DFT results

MgGaRhO4 [P4122] | r2SCAN | √⟨u_c²⟩ of Mg at 298 K: 0.071 Å | rms displacement of Mg perpendicular to c at 298 K: 0.070 Å | √⟨u_c²⟩ of Ga at 298 K: 0.063 Å | rms displacement of Ga perpendicular to c at 298 K: 0.061 Å | √⟨u_c²⟩ of Rh at 298 K: 0.052 Å | rms displacement of Rh perpendicular to c at 298 K: 0.052 Å
Ca2MnN3 [C2/c] | r2SCAN | centroid of the Ca-projected phonon DOS: 202 cm-1 | centroid of the Mn-projected phonon DOS: 350 cm-1 | centroid of the N-projected phonon DOS: 452 cm-1
columbite-(Mn) (manganese niobate), for T = 600 K | r2SCAN+U | grain-interior phonon thermal conductivity parallel to a at 100 nm grain size: 2.1 W/(m·K) | b-axis lattice thermal conductivity of a single 100 nm grain: 2.2 W/(m·K) | lattice thermal conductivity along the c axis within a single 100 nm grain: 3.5 W/(m·K)
MgZnSe2 [Cm] | r2SCAN+rVV10 and r2SCAN | C46: 7.1 GPa
monoclinic SnNbF6 [C2/m] | r2SCAN (remark: has imaginary modes) | phonon ω_min (imaginary modes negative): -271 cm-1 | max. phonon frequency: 619 cm-1 | frequency of the highest longitudinal optical (LO) mode at the Γ point: 614 cm-1
orthorhombic Sr3Mo2N6 [Imm2] | HSE06 | ε_inf: 5.96 | refractive index n: 2.44 | birefringence: 0.461 | R (below E_g): 0.176 | electronic contribution to the polarizability: 26.2 Å³ per formula unit
tetragonal MgHgSn2P4 [I-4] | r2SCAN+rVV10 | max. phonon frequency: 380 cm-1 | frequency of the highest longitudinal optical (LO) mode at the Γ point: 380 cm-1 | average phonon frequency ⟨ω⟩: 213 cm-1 | Debye temperature from the mean phonon frequency: 409 K | largest phonon DOS gap: 58 cm-1 | zero-point energy (ZPE): 39.6 meV/atom
tetragonal SrCaS2 [P4/nmm] | r2SCAN and r2SCAN+rVV10 | ε_inf: 4.44 | ionic part of the relative permittivity: 6.59 | refractive index n: 2.11 | birefringence: 0.002 | R (below E_g): 0.127 | electronic contribution to the polarizability: 12.8 Å³ per formula unit